Calculated properties

a-InGaZnO₄, H atom (neighbours In at 1.81 Å (which has 4 O), In at 1.98 Å (3 O); nearest O at 2.94 and 3.11 Å) at an O vacancy holding one H (charge 0; as H on metal; the missing O was bonded to 2 In and 1 Zn; nearest metals In at 1.9 Å, In at 2.2 Å, Zn at 2.4 Å, Ga at 3.4 Å and Ga at 3.6 Å) by r²SCAN (remark: a learned potential made the glass; it may ionize in a larger cell; this form is never the stable one in HSE06) => N_s↑ − N_s↓ in the atom's PAW sphere 0.010 electrons